Task: estimate the rev-vdW-DF2 result for the reaction Cu(dmap)2* → Cu(dmap)* + dmap* on Al/Cu-terminated η2-CuAl(001) (axes b < c < a) (dmap: 1-dimethylamino-2-propoxide) (remark: the saddle has no imaginary mode on a rigid slab; it probably has a faster way to split).
Answer: Cu-O bond length in the transition state (breaking bond) 3.07 Å, net QTAIM charge on the adsorbate in the transition state -1.58 e and ΔZPE‡ (forward) -0.06 eV

Q: What does r2SCAN+rVV10 give for the reaction N-H* + Al(iBu)3 → N-Al(iBu)2* + isobutane (first ligand exchange) on β-Si3N4(0001) slab with 6.0 NH2 and 6.0 NH surface sites per nm² (simulation cell of area 1.50 nm²) (remark: not checked against measurements)?
A: The ΔE_ads of the pre-reaction complex (negative when bound) is -1.82 eV, the reaction energy from separated reactants to separated products is -1.53 eV, the E_rxn at the preferred site among those considered (non-interacting reactants to non-interacting products) is -1.88 eV, the reaction energy ΔEr before product desorption, referenced to the separated reactants is -1.88 eV and the gaseous product desorption energy is 0.35 eV.

Q: What does HSE06 give for a vacant Ge site near the interface between a SiO2 layer and the underlying Si0.5Ge0.5(001) held at the in-plane lattice constant of Si (6.2 Å into the Si0.5Ge0.5 from interface 2, site bonded to 2 Ge + 2 Si, EF at the Si0.5Ge0.5 VBM, vs. Ge) (remark: one site in one model; not converged with the cell's size; not checked against measurements)?
A: The E_f (q = +1) is 3.62 eV, the E_f (q = -1) is 3.50 eV and the E_f (q = -2) is 3.94 eV.

Task: estimate the LAK on r2SCAN geometries result for InGaZnO4 (space group R3m) with 6.25% Pb substitution on the In sublattice (7.7×10²⁰ cm⁻³) (Ga and Zn ordered into separate layers, periodic impurities in the neutral charge state, lattice vectors from r2SCAN before doping, SOC off) (remark: not checked against measurements; its carriers are neither clearly free nor bound).
Answer: valence-band shift ΔEv relative to the undoped crystal, aligned at the host cores 0.004 eV, spectral weight retained by the valence band edge 100 %, VBM weight on Pb 0.0 % and Ev(minority spin) − Ev(majority spin) 0.004 eV

Task: estimate the r²SCAN result for a pair made of substitutional Zn and Cu at an interstitial site in Si (overall spin moment 2 μB when the defect charge is +1, 1 μB when it is 0) (remark: the spin is unsure; one charge would lose its carrier to a band; depends on the cell's size; such values missed their lab check).
Answer: E_rel (q = +1, from the q = 0 geometry) 0.02 eV, Huang–Rhys factor for lattice relaxation after the charge-state change 0 → +1, evaluated in charge state +1 1.4, 1D effective phonon energy ħΩ, charge +1, +1/0 CCD 16 meV, E_rel (q = 0, from the q = +1 geometry) 0.02 eV, Huang–Rhys factor for lattice relaxation after the charge-state change +1 → 0, evaluated in charge state 0 1.2 and 1D effective phonon energy ħΩ, charge 0, +1/0 CCD 18 meV

Q: What does harmonic transition-state theory on r2SCAN+rVV10//rev-vdW-DF2 give for Al(CH3)2Cl* → Al(CH3)Cl* + CH3* on CH3-precovered (7.5 nm⁻²) Al/Ni-terminated NiAl(110) (A = 0.94 nm²) (remark: the same calculation in rev-vdW-DF2 missed its lab check on clean surfaces' barriers; the layer has a lower arrangement that the search missed; the barrier may be far too high, as the path may not begin at the reactant's lowest pose; the saddle has no imaginary mode on a rigid slab; the layer rearranges into a higher form than its reference, and a lower one may exist; may be too fast, as any rise to the separated fragments isn't counted)?
A: The log10 of the reactive sticking probability at 300 °C, assuming no blocking by the layer is -11.5.

Q: What does RPBE//r2SCAN+rVV10 give for the reaction O-H* + SiH2(NEt2)2 → O-SiH2(NEt2)* + HNEt2 (first ligand exchange) on anatase TiO2(001) surface hydroxylated with 4.7 singly coordinated (terminal) OH per nm² (surface supercell of 1.28 nm²) (remark: not checked against measurements)?
A: The reaction energy from separated reactants to separated products is -0.57 eV, the energy of the adsorbed products relative to the separated reactants, before desorption is -0.03 eV and the product desorption energy is -0.54 eV.

Q: What does r2SCAN molecular dynamics give for the recoil ejection of Mg from the surface of initially bare MgO(100), then modified (O replaced by 2 Cl: 5.7 per nm²) (kick along the outward normal to the Mg atom, which has 6 Mg-Cl bonds to the surface and lies 1.42 Å below the highest atom, 1.41 nm² cell at 0 K, one trajectory after a recoil of 11.52 eV)?
A: The magnetization integrated over the atomic spheres of the Mg at 44.86 fs is 0.16 μ_B, the magnetization integrated over the atomic spheres of the Mg at 55.12 fs is 0.21 μ_B, the magnetization integrated over the atomic spheres of the Mg at 64.77 fs is 0.22 μ_B, the magnetization integrated over the atomic spheres of the Mg at 77.98 fs is 0.22 μ_B, the magnetization integrated over the atomic spheres of the Mg at 93.4 fs is 0.18 μ_B and the magnetization integrated over the atomic spheres of the Mg at 107.96 fs is 0.15 μ_B.

Q: What does r2SCAN with half a core hole give for an O atom (neighbours Ga at 1.87 Å (which has 4 O), In at 2.06 Å (7 O), In at 2.18 Å (6 O); 3.84 Å from the defect) at an O vacancy (charge 0; the missing O was bonded to 1 In and 2 Ga; nearest metals Ga at 1.5 Å, In at 1.5 Å, Ga at 2.5 Å, Ga at 3.3 Å and In at 3.4 Å) in In-Ga-O in the amorphous phase (In:Ga at. ratio 1:2) (remark: such values missed their lab check; a learned potential made the glass)?
A: The O K-edge absorption onset shift relative to the same atom without the defect is -0.29 eV and the O K-edge XANES centroid shift (same atom, with defect minus without) is -0.08 eV.

Task: estimate the r2SCAN+rVV10 result for the reaction H2(g) + Cl* → H* + HCl(g) (exchange with a surface group; the molecule's H atom bonds to the surface group's Cl atom, and the rest of the molecule stays on the surface) at a surface In atom on otherwise clean InAs(110) surface (with an H-terminated As neighbour, 1.57 nm² supercell) (remark: not checked against measurements).
Answer: adsorption energy of the reactant before it reacts (negative values mean binding) -0.11 eV, reaction energy from separated reactants to separated products 1.29 eV, energy of the adsorbed products relative to the separated reactants, before desorption 1.05 eV and product desorption energy 0.24 eV

Q: What does RPBE + transition-state theory with a kT/h prefactor give for an O vacancy near the interface of amorphous HfO2 on amorphous SiO2 (model 2) (5.3 Å into the amorphous SiO2 from interface 1, total charge 0, reaction: Si-Si + a free H atom → Si• + H-Si, or a bridge of H) (remark: one path at one site in one model; not checked against measurements)?
A: The log10 of the ZPE-corrected reverse rate constant in s⁻¹ at 125 °C is -6.3 and the log10 of the ZPE-corrected reverse rate constant in s⁻¹ at 400 °C is 1.8.

Q: What does r2SCAN+rVV10 give for the removal of one surface atom as NbF(g) on NbN(100), initially unterminated, after 1.3 N/nm² were exchanged for 3 F each (cell area 0.78 nm²) (remark: not checked against measurements; an upper bound)?
A: The ΔE_removal at the most favorable site found, with any ligands drawn from the surface is 8.03 eV.

Task: estimate the transition-state theory on r2SCAN+rVV10 result for the reaction In-O + H2 → In-H + H-O of one molecule with one In-O bond in InGaZnO4 in non-crystalline form (at a representative 2.26 Å In–O bond, with the attacked In coordinated by 6 O, and the leaving O by 2 Zn and 2 In at 90°, 99° and 132° to that bond) (remark: not checked against measurements; a learned potential made the glass; the search is unsure in glasses with a metal; reducing the cations instead may be far more favourable; no tunnelling or back reaction).
Answer: intrinsic rate constant at 400 °C with the molecule in place at the bond (log10 of the value in s⁻¹) 7.1, log10 per-bond rate (s⁻¹, equilibrated with 1 bar of gas, 400 °C) -6.2, intrinsic rate constant at 900 °C with the molecule in place at the bond (log10 of the value in s⁻¹) 9.3 and log10 per-bond rate (s⁻¹, equilibrated with 1 bar of gas, 900 °C) -0.8

Q: What does r2SCAN+rVV10//rev-vdW-DF2 give for CH2NH2* → CH2* + NH2* on Al-terminated Ni2Al3(10-11) (remark: the same calculation in rev-vdW-DF2 missed its lab check)?
A: The activation energy (Ea) relative to the adsorbed reactant state is 1.51 eV.

Task: estimate the rev-vdW-DF2 result for the elementary step CH3OH* → CH2OH* + H* on F-covered Ru(0001) with 11.8 preadsorbed F atoms per nm² (A = 1.02 nm²) (remark: not checked against measurements; the layer rearranges into a higher form than its reference, and a lower one may exist).
Answer: reaction energy with each species adsorbed separately 1.28 eV

Q: What does r2SCAN molecular dynamics give for the recoil ejection of AlF from the surface of rearranged form of amorphous Al2O3 with F, then modified (O replaced by 2 F: 1.8 per nm²) (kick along the outward normal to the group AlF as a whole, which has 1 Al-O and 3 Al-F bonds to the surface and whose Al lies 1.46 Å below the highest atom, 1.11 nm² cell at 0 K, one trajectory after a recoil of 13.15 eV, the departing fragment being the kicked atoms with any ligands that hung on them, less any that have broken away) (remark: a learned potential made the glass)?
A: The rise of the departing fragment at 100.76 fs is 3.55 Å and the rise of the departing fragment at 121.87 fs is 4.05 Å.

Task: estimate the r²SCAN result for an O atom (bonded to 4 In; 3.58 Å from the defect) at an O vacancy (charge 0; the missing O was bonded to 2 In and 1 Ga; nearest metals In at 1.7 Å, Ga at 1.9 Å, In at 2.4 Å, In at 3.4 Å and In at 3.4 Å) in In-Ga-O in the amorphous phase (In:Ga at. ratio 2:1) (remark: such values missed their lab check; a learned potential made the glass; it may ionize in a larger cell).
Answer: ¹⁷O quadrupolar coupling constant C_Q 2.74 MHz and asymmetry parameter of the nuclear quadrupole interaction 0.83

Q: What does r²SCAN give for an O atom (bonded to 2 Ga and 1 Zn; 2.70 Å from the defect) at interstitial H (charge -1; as a hydroxyl; nearest metals Ga at 2.4 Å, Zn at 2.6 Å, Zn at 2.7 Å, Zn at 3.1 Å and Ga at 3.2 Å) in Ga-Zn-O in the amorphous phase (Ga:Zn at. ratio 2:1) (remark: such values missed their lab check; a learned potential made the glass; metals trap two of the electrons; the sign means little, as η is near 1)?
A: The ¹⁷O quadrupolar coupling constant C_Q is 5.44 MHz and the asymmetry parameter of the nuclear quadrupole interaction is 0.96.

Q: What does RPBE//rev-vdW-DF2 give for the elementary step *Al(CH3)3F + *MoF5 → *Al(CH3)2F + *Mo(CH3)F5 on the Mo(111) surface (remark: this method puts whole depositions too far uphill)?
A: The reaction energy with each species adsorbed separately is -0.34 eV.

Q: What does CCSD(T)//ωB97X-D3(BJ) give for the gas-phase dissociative electron attachment e⁻ + SiMe3(CF3) → SiMe2(CF3)⁻ + CH3 (remark: not checked against measurements)?
A: The minimum energy thermochemically required for the reaction at 0 K is 2.22 eV.

Task: estimate the r2SCAN+rVV10//rev-vdW-DF2 result for the reaction Ir(EtCp)(chd)* → Ir(cyclo[CH2CHCHCHCHCH])(EtCp)* + H* on Ir(111) precovered with 3.7 NH per nm² (1.61 nm² cell, chd: 1,3-cyclohexadiene) (remark: the same calculation in rev-vdW-DF2 missed its lab check on clean surfaces' barriers; the layer has a lower arrangement that the search missed; the search may have missed a lower arrangement of the layer; it binds differently on the clean surface).
Answer: change in apparent activation energy relative to the clean surface, both measured from the gas phase 0.80 eV

Task: estimate the PBEsol result for a vacancy of W next to interstitial H in 2H-WSe2 (P63/mmc) (2H polytype, at the measured lattice, charge -2, Cs but nearly C2v symmetry, local vibrational mode: the 3rd highest of 3, a bend or wag of H across its bonds to W and W).
Answer: ω_harm 756 cm⁻¹

Task: estimate the ωB97X-D3(BJ) result for gaseous RhH(NH2)2(CO)3.
Answer: dipole moment μ 2.59 D

Task: estimate the DD-PBE0 on HSE06 geometries result for a Sb substitutional on La in hexagonal La2O3 (No. 164) (charge -1, spin 1/2, about Cs symmetry, nucleus: La with 7 O at 2.36 to 2.79 Å, 3.48 Å from the atom with the most spin, mean of 2 alike) (remark: this charge is never the stable one; the isotropic part lacks core polarization).
Answer: isotropic hyperfine constant a_iso of ¹³⁹La 5.86 MHz and anisotropic HF constant b of ¹³⁹La (defined by A∥ = a + 2b) 4.27 MHz